Computed values

HfSe2 in C2/m by rVV10 => atomic volume 26 Å³ per atom
Pb₆S₂Te₃Se in Cm by MACE-MPA-0 (machine-learned potential) => atomic volume 32 Å³ per atom
VSn₂TaTe₈ in P2/m by rev-vdW-DF2 => atomic volume 29 Å³ per atom
La₄As₃N in Pm3̄m by PBEsol => atomic volume 26 Å³ per atom
ordered CdSi₀.₇₅Ge₀.₂₅PAs in P1 by HSE06 => atomic volume 23 Å³ per atom
Cs₂Ga₂AsPO in Cm by OFR2 => atomic volume 25 Å³ per atom
BaSr₂Lu₂O₅Te in I4mm by BEEF-vdW => atomic volume 20 Å³ per atom
Mg₃BePo₄ in P4̄3m by HSE06 => atomic volume 34 Å³ per atom